formula & symmetry & case & functional & density of states within about 0.2 eV of the Fermi level [states/eV per atom] \\
\hline
LaScNi2Si2 & P-3m1 & (11-20) surface, 6.2 Å film & HISS & 0.372 \\
AuNi2PtSc4 & R-3m & - & r2SCAN+rVV10 & 0.613 \\